Simulation summary

formula; space group; case; functional; remark; result
cesium yttrium tin chloride (CsYSnCl₆); P312; (112̄0)-oriented surface, 3.6 Å thin film; MGGAC; -; calculated E_g 3.51 eV
Pb₄S₃Se; R3̄m; V_Pb× center (next to 6 S), 32-site supercell; HLE17; -; "calculated maximum bandgap in the neighbourhood of the Fermi energy 1.255 eV; calculated energy separation between the highest filled and lowest empty states 0.000 eV"
tetragonal BaO₂; -; Gd_Ba center, 1 of 8 replaced; mTASK; -; "total spin moment per cell 8 μB; maximum atom-resolved spin moment 6.785 μB"
(100) Mg₅Se₄Te surface; I4̄m2; 8.6 Å thin film; MS0; doubtful: it includes the strain energy of another functional's geometry; surface energy σ 0.48 J m⁻²
palladium tin telluride (Pd₅SnTe₂); I4/mmm; 2D sheet, 1L; HISS; -; calculated E_g 0.00 eV
vanadium nickel germanide (VNi₆Ge₆); P6/mmm; (101̄1)-oriented surface, 3.8 Å thin film; DFT (PBEsol); -; net magnetization 0.09 Bohr magnetons per atom
(010) La₆P₅S surface; C2/m; 12.6 Å thin film; HSE06 hybrid DFT; -; calculated E_g 0.00 eV
(001) intermetallic Rh₄InSn₆ surface; I4̄2m; 4.8 Å thin film; r2SCAN meta-GGA; -; surface energy σ 1.09 J m⁻²
intermetallic PtCu₂Ag₃; Cm; -; BEEF-vdW; doubtful: it includes the strain energy of another functional's geometry; ΔE_f 0.05 eV atom⁻¹
gallium aluminum antimonide (Ga₃AlSb₄); C222₁; Pb_Al center, 1 of 4 replaced; r2SCAN+rVV10+SOC; doubtful: it includes the strain energy of another functional's geometry; substitution energy E_sub 1.52 eV
niobium nickel indium carbide (Nb₄NiInC₂); P6̄m2; (112̄0)-oriented surface, 4.7 Å thin film; SG4; -; electron work function 3.84 eV
lanthanum cobalt aluminum oxide (La₂CoAlO₆); R3̄; -; EV93; -; directionally averaged hole effective mass (harmonic mean) 3.548 m0
(110) Ge₃Se₄ surface; C2/m; 10.7 Å thin film; r2SCAN meta-GGA; -; electron work function 5.12 eV
half-Heusler DyPdBi; -; -; r2SCAN meta-GGA; doubtful: the cells may be in different spin or electronic states, so their differences needn't come from the stated change; "DOS near E_F (about ±0.4 eV) 1.464 states/eV per atom; maximum atom-resolved spin moment 4.711 μB"
palladium thallium chloride (PdTl₂Cl₆); Fm3̄m; -; r2SCAN meta-GGA; -; directionally averaged hole effective mass (harmonic mean) 1.997 m0
Bi3InS6; Cmc21; F substituting for S (site 1 of 4), 1 in 24; r2SCAN meta-GGA; -; "calculated maximum bandgap in the neighbourhood of the Fermi energy 1.552 eV; calculated energy separation between the highest filled and lowest empty states 0.000 eV"